Calculated properties

1. Cu2HgBr2I2 (space group P1): GFN1-xTB (tight binding) effective mass of electrons 0.27 m₀
2. AuScTe2 (space group No. 122): AM05 effective mass of electrons 0.64 m₀
3. double perovskite Ba2MgTeO6: DFT-LDA effective mass of electrons 0.34 m₀
4. LaCuSeTe (space group No. 166): HSE effective mass of electrons 0.33 m₀
5. InB4PAs4 (space group I-4): optB86b-vdW effective mass of electrons 0.34 m₀
6. AgMn2TlTe4 (space group No. 121): GGA-PBEsol effective mass of electrons 0.61 m₀
7. Cs2Ag2ThS4 (space group No. 12): mTASK effective mass of electrons 0.94 m₀
8. Ba4SrAu2S4O4 (space group No. 71): r²SCAN effective mass of electrons 0.39 m₀